Simulation summary

RPBE//rev-vdW-DF2 predicts that the reaction Mo((CH3)3CN)2(N(CH3)2)2(g) + NH3(g) → Mo(s) + 5 CH3NCH2(g) + 2 CH4(g) (remark: this method missed its lab check, putting depositions too far uphill) has an electronic reaction energy of 3.61 eV, a reaction free energy with each gas at 1 bar (200 °C) of -0.66 eV, a reaction free energy with each gas at 1 bar (300 °C) of -1.45 eV and a reaction free energy with each gas at 1 bar (400 °C) of -2.22 eV.
r²SCAN+rVV10//rev-vdW-DF2 gives the reaction Ir(CH2CHCHCH2)Cp(g) + 9 NH3(g) → Ir(s) + 9 HCN(g) + 29/2 H2(g) (remark: this method missed its lab check, putting depositions too far uphill) an electronic reaction energy of 19.62 eV, a reaction free energy with each gas at 1 bar (200 °C) of 7.67 eV, a reaction free energy with each gas at 1 bar (300 °C) of 5.87 eV and a reaction free energy with each gas at 1 bar (400 °C) of 4.03 eV.
r²SCAN+rVV10//rev-vdW-DF2 predicts that the reaction Ru(acac)2(CO)2(g) + 2 SiH4(g) → Ru(s) + 2 SiH3OC(CH3)(CHC(CH3)(O))(g) + 1/4 Hacac(g) + 3/4 CO2(g) (Hacac: acetylacetone (enol), acac: acetylacetonate) (remark: this method missed its lab check, putting depositions too far uphill) has an electronic reaction energy of -1.29 eV, a reaction free energy with each gas at 1 bar (200 °C) of -1.21 eV, a reaction free energy with each gas at 1 bar (300 °C) of -1.23 eV and a reaction free energy with each gas at 1 bar (400 °C) of -1.26 eV.
RPBE//rev-vdW-DF2 gives the reaction Rh(hfac)(CO)2(g) + 15/2 H2O2(g) → Rh(s) + 2 CF2O(g) + 5 CO2(g) + 7 H2O(g) + 2 HF(g) (hfac: hexafluoroacetylacetonate) (remark: this method missed its lab check, putting depositions too far uphill) an electronic reaction energy of -25.64 eV, a reaction free energy with each gas at 1 bar (200 °C) of -30.92 eV, a reaction free energy with each gas at 1 bar (300 °C) of -31.95 eV and a reaction free energy with each gas at 1 bar (400 °C) of -32.97 eV.
rev-vdW-DF2 predicts that the reaction Ru(acac)2(CO)2(g) + 10 SiHCl3(g) → RuSi(s) + 5 SiCl4(g) + 4 SiCl2(g) + 5 C2H2(g) + 2 CO(g) + 2 H2(g) + 2 HCl(g) + 4 H2O(g) (acac: acetylacetonate) (remark: this method missed its lab check, putting depositions too far uphill) has an electronic reaction energy of 19.83 eV, a reaction free energy with each gas at 1 bar (200 °C) of 9.81 eV, a reaction free energy with each gas at 1 bar (300 °C) of 7.89 eV and a reaction free energy with each gas at 1 bar (400 °C) of 5.98 eV.
RPBE//rev-vdW-DF2 predicts that the reaction Ni(EtCp)2(g) + 4 SiH3Cl(g) → NiSi2(s) + 2 cyclo[C(CCH2)CHCHCHCH](g) + 2 SiCl2(g) + 9 H2(g) (remark: this method missed its lab check, putting depositions too far uphill) has an electronic reaction energy of 6.28 eV, a reaction free energy with each gas at 1 bar (200 °C) of 0.41 eV, a reaction free energy with each gas at 1 bar (300 °C) of -0.59 eV and a reaction free energy with each gas at 1 bar (400 °C) of -1.61 eV.
rev-vdW-DF2 predicts that the reaction of gaseous TiF4 with 12 SiH2Cl2(g) to give solid TiSi2, 8 SiHCl3(g), 2 SiF2(g) and 8 H2(g) (remark: this method missed its lab check, putting depositions too far uphill) has an electronic reaction energy of 1.17 eV, a reaction free energy with each gas at 1 bar (200 °C) of -1.46 eV, a reaction free energy with each gas at 1 bar (300 °C) of -1.92 eV and a reaction free energy with each gas at 1 bar (400 °C) of -2.41 eV.